1. Al_Ru in a-Ru$_{80}$P$_{20}$, site-averaged: RPBE on r2SCAN geometries (remark: the same calculation in r2SCAN missed its lab check; a learned potential made the glass; sites were chosen for an easy hop of the host's atom) difference in vacancy-mediated diffusion activation energy from Ru self-diffusion, taken as barrier difference less vacancy binding energy -0.63 eV
2. HCHO adsorbate on NbSi$_2$(10$\bar{1}$2), Si-terminated: detailed balance with unit sticking on r2SCAN+rVV10//rev-vdW-DF2 (remark: the same calculation in rev-vdW-DF2 missed its lab check on binding energies; the surface itself rearranges) log10 of the desorption rate constant in s⁻¹ at 200 °C -4.0, log10 of the desorption rate constant in s⁻¹ at 300 °C -0.2, log10 of the desorption rate constant in s⁻¹ at 400 °C 2.3
3. AlHCl* → AlH* + Cl* on the Al-terminated Al$_3$Ta(110) surface: rev-vdW-DF2 (remark: this method puts whole depositions too far uphill) surface reaction energy ΔE, each adsorbate in its own cell 0.46 eV
4. β-trisilicon tetranitride in P6$_3$/m, Zn$_\text{Si}$, net charge 0, S = 1 spin state, roughly Cs-symmetric: r2SCAN on HSE06 geometries combined contribution of all nitrogen atoms to the net spin magnetisation 1.98 electrons, combined contribution of all silicon atoms to the net spin magnetisation -0.01 electrons, combined contribution of all zinc atoms to the net spin magnetisation 0.04 electrons
5. amorphous In-Ga oxide (In:Ga = 2:1), Ga atom (bonded to 4 O; 2.50 Å from the defect) at interstitial H (charge -1; as H on metal; nearest metals In at 1.9 Å, In at 1.9 Å, Ga at 2.5 Å, Ga at 2.6 Å and In at 3.2 Å): DFT (r2SCAN) (remark: such values missed their lab check; a learned potential made the glass; usually not the lowest form at this charge; includes a lasting rearrangement of the glass) NQCC C_Q for Ga-71 31.0 MHz, electric field gradient asymmetry parameter 0.15
6. In-Ga-Zn oxide (amorphous, 1:1:2 metal atomic ratio), O atom (neighbours Ga at 1.86 Å (which has 4 O), Zn at 1.97 Å (4 O), In at 2.04 Å (5 O); 3.13 Å from the defect) at an O vacancy (charge 0; the missing O was bonded to 1 In and 2 Ga; nearest metals Ga at 1.5 Å, Ga at 1.6 Å, In at 2.3 Å, Zn at 3.1 Å and Ga at 3.4 Å), convolved with a 1 eV broadening function, energies calibrated on the observed peak of ZnO: r2SCAN with half a core hole (remark: not checked against measurements; a learned potential made the glass) oxygen K-edge photoabsorption cross section at peak 1 of 2 1.12 Mb, σ$_{peak}$ (O K-edge, 2nd of 2 peaks) 0.64 Mb
7. clean InP(001)-2×4 with mixed dimers, reaction InCH3(g) → InCH3* (adsorption of a growth species), 2.77 nm² cell: HSE06-D3(BJ)//r2SCAN+rVV10 (remark: not checked against measurements; includes a rearrangement of the surface) energy of adsorption (negative when energetically favourable) -1.72 eV
8. Ni-for-Si substitution at the (011) twin boundary of MnP-structure NiSi, segregant areal density 1.51 nm^-2: RPBE (remark: not checked against measurements; the solute's site lies off the boundary plane) minimum E$_{seg}$ with respect to an equivalent bulk NiSi site (negative if bound) 0.09 eV